Formula; System; Theory; Remark; E_B(Ta 4f7/2) (E_F = 0, calibrated to one experimental line) [eV]
bare θ-TaN(0001), ending in Ta; "surface Ta atom (bonded to 3 N, and to N of the adsorbate; 0.1 Å above the adsorbate-free surface's top heavy atom) beside reacted SiMe2(NMe2)2 (split into C4H12NSi (on Ta) and C2H6N (on Ta)), adsorbed at an areal density of 1.12/nm²"; RPBE ΔSCF on r2SCAN+rVV10 geometries; "its lab check passed, but had no case like this; the surface is metastable, as it has a lower form; its calibration, in a metal, may not carry over; other products may be lower"; 22.68